compound	space group	case	method	remark	result
rhombohedral In3Te4	R-3m	shear strain of +2.25% between the [11-20] and [0001] directions	DFT-LDA	-	density of states N(E) averaged over approximately E_F ± 0.2 eV 0.213 states/eV per atom
orthorhombic TiTaGe2Si2	F222	-	WC	-	density of states N(E) averaged over approximately E_F ± 0.2 eV 0.302 states/eV per atom
orthorhombic V3WCN2	Imm2	-	DFT (PBEsol)	-	density of states N(E) averaged over approximately E_F ± 0.2 eV 0.584 states/eV per atom
AgIn3Sb3	I4mm	-	vdW-DF-cx	-	density of states N(E) averaged over approximately E_F ± 0.2 eV 0.469 states/eV per atom
trigonal TaNbVN3	P3m1	(0001) plane strained biaxially by +1%	DFT (PBEsol)	-	density of states N(E) averaged over approximately E_F ± 0.2 eV 0.142 states/eV per atom; strain energy 4.505 meV atom⁻¹; average in-plane stress (tensile positive) 7.529 GPa
rhombohedral Pd3Au2Sn3	R-3m	-	rev-vdW-DF2	doubtful	density of states N(E) averaged over approximately E_F ± 0.2 eV 0.390 states/eV per atom
tetragonal GdMnRuPb2	I-4m2	-	DFT (PBEsol)	-	density of states N(E) averaged over approximately E_F ± 0.2 eV 0.844 states/eV per atom; spin polarization ratio near the Fermi energy -30.68 %; largest atomic spin magnetic moment 6.841 μB
tetragonal MgLa2CoCd	P4/mmm	-	HSE06 hybrid DFT	-	density of states N(E) averaged over approximately E_F ± 0.2 eV 0.563 states/eV per atom
monoclinic WIr2	C2/m	constrained to the WCo2 lattice	HSE06 hybrid DFT	-	density of states N(E) averaged over approximately E_F ± 0.2 eV 0.474 states/eV per atom
cubic LaMn2	Fd-3m	constrained to the LaAl2 lattice	HSE06 hybrid DFT	-	density of states N(E) averaged over approximately E_F ± 0.2 eV 0.878 states/eV per atom; spin polarization ratio near the Fermi energy -33.63 %; largest atomic spin magnetic moment 4.271 μB
TaRh6Ga	P4/mmm	-	WC	-	density of states N(E) averaged over approximately E_F ± 0.2 eV 0.751 states/eV per atom
hexagonal Y3RuTl3Ge2	P-62m	-	r2SCAN+SOC	-	density of states N(E) averaged over approximately E_F ± 0.2 eV 0.270 states/eV per atom
Ru7Ni	Fm-3m	-	HSE06 hybrid DFT	doubtful	density of states N(E) averaged over approximately E_F ± 0.2 eV 0.574 states/eV per atom
tetragonal FeCo2Sn	P4/mmm	biaxially strained by +1.6% in the (001) plane, cell otherwise fixed	r2SCAN meta-GGA	-	density of states N(E) averaged over approximately E_F ± 0.2 eV 0.212 states/eV per atom; ⟨v_F⟩ 7.191 10⁵ m/s; spin polarization ratio near the Fermi energy 36.15 %; largest atomic spin magnetic moment 3.188 μB; strain energy 7.416 meV atom⁻¹; average in-plane stress (tensile positive) 5.606 GPa
rhombohedral AlNiO3	R3c	-	DFT-LDA	-	density of states N(E) averaged over approximately E_F ± 0.2 eV 0.376 states/eV per atom; spin polarization ratio near the Fermi energy 22.85 %; largest atomic spin magnetic moment 0.633 μB
Sr6Pt2Au	P-31m	+1.2% biaxial strain in the (0001) plane	DFT (PBEsol)	doubtful: the k-mesh, or the interpolation on it, may be too coarse	density of states N(E) averaged over approximately E_F ± 0.2 eV 0.520 states/eV per atom